wurtzite gallium(III) nitride, Ca_Ga center, charge +1, spin 1, about Cs symmetry, nucleus: Ga with 4 N at 1.93 to 1.95 Å, 4.68 Å from the atom with the most spin, mean of 2 alike
functional: DD-PBE0 on HSE06 geometries
remark: the sign means little, as η is near 1
⁶⁹Ga quadrupole coupling constant: 5.12 MHz